Calculated properties

[LAK on r2SCAN geometries] melt-quenched amorphous InGaZnO4 (quench rate 270 K/ps), Zn atom (bonded to 4 O at 1.94 to 2.14 Å), pristine structure from quench run 3 (remark: such values missed their lab check; a learned potential made the glass): ⁶⁷Zn C_Q = 16.7 MHz
[LAK on r2SCAN geometries] In-Ga-Zn oxide (amorphous, 2:1:1 metal atomic ratio), Zn atom (bonded to 5 O; to 4 O without the defect; 3.57 Å from the defect) at an O vacancy (charge 0; the missing O was bonded to 2 In and 2 Zn; nearest metals Zn at 1.6 Å, In at 1.9 Å, In at 2.2 Å, Zn at 2.4 Å and In at 3.5 Å) (remark: such values missed their lab check; a learned potential made the glass): ⁶⁷Zn C_Q = 14.0 MHz
[r2SCAN] amorphous GaZnO_x (Ga/Zn = 1/5), Zn atom (bonded to 4 O; 3.89 Å from the defect) (the lower in coupling of 2 such) at interstitial H (charge +1; as a hydroxyl; nearest metals Zn at 2.6 Å, Zn at 2.7 Å, Zn at 2.8 Å, Zn at 3.0 Å and Zn at 3.0 Å) (remark: such values missed their lab check; a learned potential made the glass; includes a lasting rearrangement of the glass): ⁶⁷Zn C_Q = 13.3 MHz, quadrupole asymmetry parameter η = 0.69
[LAK on r2SCAN geometries] amorphous In-Ga-Zn oxide (In:Ga:Zn = 1:2:1), Zn atom (neighbours O at 1.87, 1.92, 2.08 and 2.44 Å; nearest metal Ga at 3.10 Å; 2.49 Å from the defect) at an O vacancy (charge +2; the missing O was bonded to 1 In, 2 Ga and 1 Zn; nearest metals Ga at 2.4 Å, Zn at 2.5 Å, In at 2.5 Å, Ga at 2.8 Å and Ga at 3.6 Å) (remark: such values missed their lab check; a learned potential made the glass; the sign means little, as η is near 1): ⁶⁷Zn C_Q = 37.8 MHz, quadrupole asymmetry parameter η = 0.99
[r2SCAN] amorphous In-Ga-Zn oxide (In:Ga:Zn = 1:1:2), Zn atom (bonded to 4 O; 1.97 Å from the defect) at an O vacancy (charge +2; the missing O was bonded to 2 In and 2 Zn; nearest metals Zn at 2.0 Å, In at 2.4 Å, In at 2.4 Å, Zn at 3.0 Å and Ga at 3.4 Å) (remark: such values missed their lab check; a learned potential made the glass; includes a lasting rearrangement of the glass): ⁶⁷Zn C_Q = 16.8 MHz, quadrupole asymmetry parameter η = 0.30
[r2SCAN] In-Ga-Zn oxide (amorphous, 1:3:2 metal atomic ratio), Zn atom (bonded to 4 O at 1.89 to 2.02 Å), pristine structure from quench run 7 (remark: such values missed their lab check; a learned potential made the glass): ⁶⁷Zn C_Q = -21.3 MHz, quadrupole asymmetry parameter η = 0.24
[LAK on r2SCAN geometries] amorphous GaZnO_x (Ga/Zn = 1/1), Zn atom (bonded to 4 O; 3.77 Å from the defect) at an O vacancy (charge +2; the missing O was bonded to 1 Ga and 3 Zn; nearest metals Ga at 2.5 Å, Zn at 2.6 Å, Zn at 2.7 Å, Zn at 2.8 Å and Ga at 3.6 Å) (remark: such values missed their lab check; a learned potential made the glass; includes a lasting rearrangement of the glass): ⁶⁷Zn C_Q = -32.1 MHz
[r2SCAN] amorphous In-Ga-Zn oxide (In:Ga:Zn = 2:1:2), Zn atom (bonded to 3 O; to 4 O without the defect; 1.76 Å from the defect) at an O vacancy (charge +2; the missing O was bonded to 1 In and 3 Zn; nearest metals Zn at 1.8 Å, Zn at 2.7 Å, In at 3.1 Å, Zn at 3.5 Å and Ga at 3.6 Å) (remark: such values missed their lab check; a learned potential made the glass; includes a lasting rearrangement of the glass): ⁶⁷Zn C_Q = 31.8 MHz, quadrupole asymmetry parameter η = 0.43